Calculated properties

ring-closed C(C(C)(CH$_{3}$))CHCHC(CH$_{2}$)CHCH adsorbed on ruthenium (10$\bar{1}$1) by rev-vdW-DF2 (remark: this method missed its lab check) => formation energy (reference species: CH$_{4}$(g), H$_{2}$(g)) 6.69 eV
gaseous Al(vinyl)2, name: divinylaluminium by ωB97M-V//ωB97X-D3(BJ) => Al 3p character of the orbital vacated on vertical ionization 43 %, Al 3s character of the orbital vacated on vertical ionization 29 %, C 2p character of the orbital vacated on vertical ionization 12 %, H 1s character of the orbital vacated on vertical ionization 5 %, C 2s character of the orbital vacated on vertical ionization 5 %, proportion of the orbital losing an electron on vertical ionization that is not described by the free atoms' occupied shells 7 %